When the reaction PH2* → PH* + H* (decomposition of an adsorbed fragment; the group's H moves to a surface Si atom that is two bonds from its site, and its P atom bonds to a surface Si atom that is two bonds from its site) at the two atoms of one dimer (Si-PH2 and Si-H) on otherwise adsorbate-free Si(001)-2×1 at −3.0% in-plane strain (surface supercell of 2.22 nm²) is calculated with rev-vdW-DF2//r2SCAN+rVV10 (remark: r2SCAN+rVV10 missed its lab check on barriers; a bare dimer is flat rather than buckled in some state), the E_act is 0.98 eV and the activation energy for the back reaction is 1.10 eV.

We ran optB88-vdW//r2SCAN+rVV10 on the reaction phenol → C6H5O* + H* (by C-H scission) on bare W(110) (1.13 nm² cell) (remark: r2SCAN+rVV10 missed its lab check on barriers) and found that its surface reaction barrier starting from the adsorbed state is 0.91 eV and its apparent activation energy relative to the separated reactants is -1.48 eV.

We ran ωB97M-V//r2SCAN+rVV10 on the reaction Si3H8(g) → Si2H5* + SiH3* (dissociative adsorption) at the two atoms of one dimer (bare Ge and bare Ge) on otherwise hydrogen-terminated Si(001) 2x1 surface (surface supercell of 2.36 nm²) (remark: r2SCAN+rVV10 missed its lab check on barriers) and found that its barrier height referenced to the adsorbed state is 0.37 eV, its TS energy vs. separated reactants is -0.32 eV, its activation energy for the back reaction is 2.20 eV and its effective energy barrier (largest climb from any state to any later state on the path) is 0.37 eV.

When the etch step NF3(g) → F (on 3 Cu) + NF2 (on 1 Cu) (NF3 breaking its N-F bond) on (111)-oriented copper with a clean surface (cell area 0.88 nm²) is calculated with rev-vdW-DF2//r2SCAN+rVV10 (remark: not checked against measurements; a structure isn't fully relaxed), the E(TS) − E(adsorbed state) is 0.29 eV, the E_TS relative to the separated reactants is 0.19 eV, the energy barrier for the back reaction is 1.79 eV and the overall activation barrier (maximum energy increase from any state to a subsequent one) is 0.29 eV.

When the reaction O-H* + Ru(acac)3 → O-Ru(acac)2* + Hacac (Ru(acac)3 = tris(acetylacetonato)ruthenium) on amorphous TiO2 surface with an OH density of 4.1 nm⁻² (supercell area of 1.46 nm²) is calculated with optB88-vdW//r2SCAN+rVV10 (remark: r2SCAN+rVV10 missed its lab check on barriers; a lower, reacted state exists; one patch of a glass that a learned potential made; the saddle covers only part of the step), the surface reaction barrier starting from the adsorbed state is 1.22 eV.

When the reaction pyrrole → NC4H4* + H* (by N-H scission, opening one of the surface's Si-N bonds) on NH2/NH-terminated amorphous Si3N4 (4.3 NH2/nm², 4.3 NH/nm²) (supercell area of 1.16 nm²) is calculated with rev-vdW-DF2//r2SCAN+rVV10 (remark: r2SCAN+rVV10 missed its lab check on barriers; a lower path may exist; its edge-sharing tetrahedra may be unusually reactive; one patch of a glass that a learned potential made; the slab has a lower form), the surface reaction barrier starting from the adsorbed state is 1.48 eV and the apparent activation energy relative to the separated reactants is 0.76 eV.

We ran r2SCAN+rVV10 on the reaction butanal → C4H8O(CH3)* (in which the surface's Si-C bond parts, with what it took from the surface in brackets) on methylated amorphous SiO2 (a model of SiOCH), with 2.8 Si-CH3 and 1.4 OH per nm² (1.45 nm² cell) (remark: this method missed its lab check on barriers; one patch of a glass that a learned potential made; the slab may have a lower form) and found that its surface reaction barrier starting from the adsorbed state is 2.65 eV and its apparent activation energy relative to the separated reactants is 1.81 eV.

We ran r2SCAN+rVV10 on the reaction Hf(NEtMe)4 → Hf(NEtMe)3* + NEtMe* (dissociative adsorption) on bare monoclinic HfO2(-111) (1.31 nm² cell) (remark: this method missed its lab check on barriers; a higher saddle may lie on the way; a lower path may exist; a more strongly bound state lies off this path; crowded by its periodic images; the saddle covers only a later part of the step) and found that its barrier height referenced to the adsorbed state is 0.68 eV and its effective energy barrier (largest climb from any state to any later state on the path) is 0.68 eV.

We ran rev-vdW-DF2//r2SCAN+rVV10 on the reaction N-H* + Ru(cymene)(chd) → N-Ru(chd)(cymene·H)* (Ru(cymene)(chd) = (1,3-cyclohexadiene)(p-cymene)ruthenium) on AlN(0001), with NH2 on three in four of the top Al atoms and NH3 on the rest (1.00 nm² cell) (remark: r2SCAN+rVV10 missed its lab check on barriers; a lower path may exist; crowded by its periodic images; the polar slab has an unscreened field) and found that its surface reaction barrier starting from the adsorbed state is 2.60 eV and its apparent activation energy relative to the separated reactants is 1.82 eV.

When the reaction O-H* + HfBr4 → O-HfBr3* + HBr (first ligand exchange) on hydroxylated α-Al2O3(0001) with 15.3 bridging OH/nm² (surface supercell of 1.37 nm²) is calculated with RPBE//r2SCAN+rVV10 (remark: r2SCAN+rVV10 missed its lab check on barriers; a lower path may exist), the barrier height referenced to the adsorbed state is 1.36 eV, the TS energy vs. separated reactants is 0.81 eV and the backward barrier from the adsorbed products is 1.13 eV.

When the reaction O-H* + O-HfCl3* → (O)2HfCl2* + HCl (later ligand exchange; following O-H* + HfCl4 → O-HfCl3* + HCl; the grafted Hf is bonded to one O and one OH of the surface) on amorphous InGaZnO4 surface with an OH density of 6.9 nm⁻² (surface supercell of 1.16 nm²) is calculated with r2SCAN+rVV10 (remark: this method missed its lab check on barriers; a higher saddle may lie on the way; no saddle was found; one patch of a glass that a learned potential made), the E_act is 1.57 eV.

We ran RPBE//r2SCAN+rVV10 on the reaction thiophene → C4H3S* + H* (by C-H scission) on clean (0001) facet of Ru (supercell area of 1.01 nm²) (remark: r2SCAN+rVV10 missed its lab check on barriers) and found that its surface reaction barrier starting from the adsorbed state is 0.90 eV and its apparent activation energy relative to the separated reactants is -0.14 eV.